{"formula": "aqueous [Sc(C6H4O2)(OH)(H2O)3]", "case": "distorted octahedral, singlet, ligand bound by 2 phenolic O; ligand, in any protonation state: catecholate", "xc": "ωB97M-V/SMD//B3LYP-D4 with no outer waters", "intrinsic atomic orbital charge on Sc [e]": 1.37, "intrinsic atomic orbital charge on the catecholate ligand [e]": -1.31, "mean intrinsic atomic orbital charge per water ligand [e]": 0.16, "intrinsic atomic orbital charge on the hydroxide ligand [e]": -0.55, "intrinsic atomic orbital charge on the most positive H [e]": 0.438}